First-principles data

Crystal; System; Method; Remark; ΔE_diss(0 K) [eV]
unimolecular decomposition TeBr(NH2)⁻ → Br + Te(NH2)⁻ in vacuum; -; ωB97M-V//ωB97X-D3(BJ); not checked against measurements; 2.22
gas-phase fragmentation of the AsO(OH)2⁻ anion to O⁻ and neutral As(OH)2; -; ωB97M-V//ωB97X-D3(BJ); not checked against measurements; 5.41
gas-phase dissociation Rh(EtCp)(CO)⁻ → Rh(EtCp)⁻ + CO; -; ωB97M-V//ωB97X-D3(BJ); not checked against measurements; 2.66
gas-phase fragmentation of the WO2I2⁻ anion to I⁻ and neutral WO2I; -; ωB97M-V//ωB97X-D3(BJ); not checked against measurements; 2.78
gas-phase dissociation Pd(allyl)(NH2)⁺ → Pd(NH2) + allyl⁺; -; ωB97M-V//ωB97X-D3(BJ); "not checked against measurements; unsure, as CCSD(T) disagrees"; 3.17
the gas-phase dissociation TeO2Br2⁻ → TeO2Br⁻ + Br; -; ωB97M-V//ωB97X-D3(BJ); not checked against measurements; 0.92
gas-phase dissociation CuCp(OH2)⁺ (rearranged) → Cu(OH2) + Cp⁺; -; ωB97M-V//ωB97X-D3(BJ); not checked against measurements; 4.50
gas-phase fragmentation of InCl2(AsH3)⁺ to Cl⁺ and neutral InCl(AsH3); -; ωB97M-V//ωB97X-D3(BJ); not checked against measurements; 8.04
gas-phase dissociation hfac⁺ (rearranged) → CF3CCHC(O)CF3⁺ (rearranged) + O; parent molecule: the neutral radical of the hexafluoroacetylacetonato ligand; ωB97M-V//ωB97X-D3(BJ); "not checked against measurements; the ion is at best metastable"; 3.80
gas-phase dissociation GaMe2(NSi2H6)⁺ → GaMe2 + NSi2H6⁺ (rearranged); -; ωB97M-V//ωB97X-D3(BJ); not checked against measurements; 1.47
gas-phase dissociation Ga(O)Me⁺ → GaMe⁺ + O; -; ωB97M-V//ωB97X-D3(BJ); not checked against measurements; 2.90
gas-phase fragmentation of InO2⁺ to O⁺ and neutral InO; -; ωB97M-V//ωB97X-D3(BJ); "not checked against measurements; a ground state's spin is unsure; spin-contaminated"; 6.57